First-principles data

We ran r2SCAN+rVV10 on monoclinic C$_{10}$H$_{15}$N$_3$O$_5$ (space group P2$_1$) and found that its electron effective mass for density of states calculations is 9.9 mₑ, its CB effective density of states at 300 K is 7.8e+20 cm⁻³, its energy difference between the first and second conduction bands is 0.00 eV, its effective mass of holes is 7.5 mₑ, its DOS effective mass m*$_{DOS}$ (holes) is 5.9 mₑ and its 300 K effective density of valence-band states N$_V$ is 3.6e+20 cm⁻³.
We ran r2SCAN+U+rVV10 on LiTlMnCl6 (space group P312) and found that its electron effective mass for density of states calculations is 0.43 mₑ, its CB effective density of states at 300 K is 7e+18 cm⁻³, its spacing of the two lowest conduction bands in the spin channel of the CBM is 0.88 eV, its effective mass of holes is 5.4 mₑ, its DOS effective mass m*$_{DOS}$ (holes) is 8.3 mₑ and its 300 K effective density of valence-band states N$_V$ is 5.9e+20 cm⁻³.
We ran r2SCAN on FrK2PdF5 (space group P4/mbm) and found that its electron effective mass for density of states calculations is 27 mₑ, its CB effective density of states at 300 K is 3.6e+21 cm⁻³, its energy difference between the first and second conduction bands is 0.00 eV and its VB1–VB2 splitting is 0.00 eV.
When orthorhombic Zn$_2$NBr (space group Pnma) is calculated with r2SCAN, the electron effective mass for density of states calculations is 0.24 mₑ, the CB effective density of states at 300 K is 3e+18 cm⁻³, the energy difference between the first and second conduction bands is 1.59 eV, the effective mass of holes is 1.4 mₑ, the DOS effective mass m*$_{DOS}$ (holes) is 3.9 mₑ and the 300 K effective density of valence-band states N$_V$ is 1.9e+20 cm⁻³.
When monoclinic Cs$_2$(O$_2$)Br (space group C2/m) is calculated with r2SCAN+rVV10, the electron effective mass for density of states calculations is 19 mₑ, the CB effective density of states at 300 K is 2.1e+21 cm⁻³, the spacing of the two lowest conduction bands in the spin channel of the CBM is 2.36 eV, the effective mass of holes is 12 mₑ, the DOS effective mass m*$_{DOS}$ (holes) is 9.2 mₑ and the 300 K effective density of valence-band states N$_V$ is 7.1e+20 cm⁻³.
We ran r2SCAN on orthorhombic K$_3$Sb(NO$_3$)$_3$F$_3$ (space group Cmc2$_1$) and found that its electron effective mass for density of states calculations is 14 mₑ, its CB effective density of states at 300 K is 1.4e+21 cm⁻³, its energy difference between the first and second conduction bands is 0.00 eV, its DOS effective mass m*$_{DOS}$ (holes) is 32 mₑ, its 300 K effective density of valence-band states N$_V$ is 4.4e+21 cm⁻³ and its VB1–VB2 splitting is 0.00 eV.
When C12H13NO3RuSi (space group P-1) is calculated with r2SCAN+rVV10, the electron effective mass for density of states calculations is 7.5 mₑ, the CB effective density of states at 300 K is 5.2e+20 cm⁻³, the energy difference between the first and second conduction bands is 0.06 eV, the effective mass of holes is 13 mₑ, the DOS effective mass m*$_{DOS}$ (holes) is 8.5 mₑ and the 300 K effective density of valence-band states N$_V$ is 6.2e+20 cm⁻³.
We ran r2SCAN on trigonal BaLaIO$_6$ (space group P312) and found that its electron effective mass for density of states calculations is 0.63 mₑ, its CB effective density of states at 300 K is 1.2e+19 cm⁻³, its energy difference between the first and second conduction bands is 2.77 eV, its effective mass of holes is 1.9 mₑ, its DOS effective mass m*$_{DOS}$ (holes) is 1.8 mₑ and its 300 K effective density of valence-band states N$_V$ is 5.9e+19 cm⁻³.
We ran r2SCAN on tetragonal Ba$_2$AgScO$_4$ (space group P4/mmm) and found that its electron effective mass for density of states calculations is 2.8 mₑ, its CB effective density of states at 300 K is 1.2e+20 cm⁻³, its energy difference between the first and second conduction bands is 1.35 eV, its effective mass of holes is 1.3 mₑ, its DOS effective mass m*$_{DOS}$ (holes) is 2.0 mₑ and its 300 K effective density of valence-band states N$_V$ is 7.2e+19 cm⁻³.
We ran r2SCAN+rVV10 on Rb2Li2ThSe4 (space group C2/m) and found that its electron effective mass for density of states calculations is 1.8 mₑ, its CB effective density of states at 300 K is 6.1e+19 cm⁻³, its energy difference between the first and second conduction bands is 0.79 eV, its effective mass of holes is 2.6 mₑ, its DOS effective mass m*$_{DOS}$ (holes) is 6.0 mₑ and its 300 K effective density of valence-band states N$_V$ is 3.7e+20 cm⁻³.
We ran r2SCAN+U on monoclinic RbLiUBr$_5$ (space group C2/c) and found that its electron effective mass for density of states calculations is 2.4 mₑ, its CB effective density of states at 300 K is 9.4e+19 cm⁻³, its spacing of the two lowest conduction bands in the spin channel of the CBM is 0.00 eV, its absolute energy difference between the majority- and minority-spin conduction band edges is 0.52 eV, its effective mass of holes is 23 mₑ and its DOS effective mass m*$_{DOS}$ (holes) is 9.5 mₑ.
When tetragonal RbBaUO$_4$ (space group I4mm) is calculated with r2SCAN+U, the electron effective mass for density of states calculations is 4.9 mₑ, the CB effective density of states at 300 K is 2.7e+20 cm⁻³, the spacing of the two lowest conduction bands in the spin channel of the CBM is 0.00 eV, the DOS effective mass m*$_{DOS}$ (holes) is 32 mₑ, the 300 K effective density of valence-band states N$_V$ is 4.5e+21 cm⁻³ and the energy separation to the next valence band of the same spin is 1.15 eV.